DFT results

Formula & Symmetry & System & Method & Remark & Result \\
\hline
PtTa2S6 & C2/m, No. 12 & sulfur-site selenium (Se_S) (site 2 of 3), 1 in 18 & vdW-DF-cx & doubtful: it includes the strain energy of another functional's geometry & ΔE_sub 0.72 eV \\
Cu2Cr3SbS8 & R-3m & neutral S-on-Cu antisite, 28-atom cell & PBEsol+DMFT & - & largest long-lived d-shell local moment in the paramagnetic state 3.056 μ_B; maximum short-time (τ = 0) d-shell moment 3.303 μ_B \\
Zr2TiPt2Ni & P2_1/m, No. 11 & - & hybrid DFT (HSE06) & doubtful: it includes the strain energy of another functional's geometry & E_f -0.91 eV per atom \\
TiMnRuSn(110) surface & F-43m, No. 216 & 8.7 Å film & DFT (r2SCAN) & doubtful: it includes the strain energy of another functional's geometry & surface formation energy 1.23 J/m^2 \\
La2FeZnC & P4/mmm, No. 123 & - & DFT (r2SCAN) & - & electronic DOS in a window of about ±0.4 eV centered on the Fermi energy 0.620 states/eV per atom \\
Ba2HfS2Se2 & I4/mmm, No. 139 & - & DFT-PBEsol & - & elastic stiffness coefficient c33 106.6 GPa; elastic stiffness coefficient c44 18.99 GPa; Poisson's ratio (Voigt–Reuss–Hill average) 0.282; longitudinal sound speed in the polycrystalline material 4.176 km s⁻¹; polycrystalline shear wave velocity 2.301 km s⁻¹; Debye characteristic temperature from elastic data 251.4 K \\
rubidium indium molybdate & P-3m1, No. 164 & oxygen-site sulfur (S_O) (1-fold site), 1 in 24 & DFT-PBEsol & - & ΔE_sub 2.16 eV \\
MnCu2TeO6 & R3 & neutral Mn-on-Cu antisite (6-fold site), 40-atom cell, from the pure elements & DFT (r2SCAN) & doubtful: it includes the strain energy of another functional's geometry & formation energy -4.39 eV \\
Ga4Al3P3Sb4 & R3m & - & optB88-vdW & doubtful: it includes the strain energy of another functional's geometry & E_f -0.26 eV per atom \\
PtIn2 & Fm-3m & Na substituting for In, 1 in 16 & WC & - & electronic DOS in a window of about ±0.4 eV centered on the Fermi energy 0.384 states/eV per atom \\
Cd3Hg3Zn2Se8 & Cmm2, No. 35 & neutral missing selenium atom (v_Se) (next to 3 Hg and 1 Zn), 32-atom cell, from the pure elements & DFT (LDA) & doubtful: it includes the strain energy of another functional's geometry & formation energy 2.24 eV \\
Ir4PtAl5 & P4/mmm, No. 123 & aluminum-site silicon (Si_Al) (next to 8 Ir), 1 in 20 & DFT-PBEsol & - & ΔE_sub 0.85 eV \\
Nb2V3Mo2(10-11) surface & R-3m, No. 166 & 3.7 Å film & DFT-PBEsol & - & calculated bandgap energy 0.00 eV \\
TiVGe & I4/mmm, No. 139 & neutral missing germanium atom (Va_Ge), 30-atom cell, from the pure elements & r²SCAN-L & doubtful: it includes the strain energy of another functional's geometry & formation energy 3.69 eV \\
TeO2 & C2/c & Se substituting for Te, 1 in 8 & rVV10 & - & ΔE_sub 1.26 eV \\
Sc2Ti2Sn2O & I4/mmm, No. 139 & neutral missing oxygen atom (v_O), 35-atom cell, from the pure elements & DFT (r2SCAN) & - & formation energy 5.51 eV \\